Simulation summary

| crystal | space group | case | method | remark | result |
|---|---|---|---|---|---|
| orthorhombic WCTe | Cmc21 | - | PBE+D3(BJ) | doubtful | cell length b 13.85 angstrom |
| monoclinic Ge2Si5C5 | Cm | - | DFT (r2SCAN) | - | cell length b 2.586 angstrom; ρ_calc 3.467 g cm⁻³; mean NN distance 1.832 angstrom; β angle of the conventional unit cell 109.0 °; shortest Si–X distance (X in the first shell) 1.818 angstrom |
| AuBr | - | sheet, +3% uniaxial strain in its plane, at right angles to a shortest lattice vector | DFT-PBEsol | - | cell length b 5.913 angstrom; height difference Δz between the highest and lowest atoms 4.030 angstrom; transverse in-plane strain ε_trans -1.963 % |
| monoclinic ordered Cs0.5Rb0.5Cl4 | Pc | (100) biaxial strain, ε = -1.5% | DFT-PBE | - | cell length b 7.460 angstrom; ρ_calc 2.463 g cm⁻³; mean NN distance 2.487 angstrom; shortest Cs–X distance (X in the first shell) 3.498 angstrom |